Simulation summary

MACE-MPA-0 (machine-learned potential) predicts that Pb2GaNbO6 [P4/mmm] (-0.5% biaxial strain in the (100) plane) has an E_strained − E_unstrained of 0.600 meV/atom and an average in-plane stress (σ_xx + σ_yy)/2 (tensile > 0) of -1.468 GPa.